We ran r²SCAN on an O atom (bonded to 3 In and 1 Zn; 3.23 Å from the defect) at an O vacancy (charge +2; the missing O was bonded to 2 In and 1 Zn; nearest metals In at 2.2 Å, In at 2.4 Å, Zn at 2.6 Å, Zn at 3.7 Å and Zn at 3.7 Å) in amorphous InGaZnO₄ with a low mass density of 5.53 g cm⁻³ (remark: such values missed their lab check; a learned potential made the glass) and found that its quadrupole coupling C_Q of ¹⁷O is -1.16 MHz and its field-gradient asymmetry η is 0.50.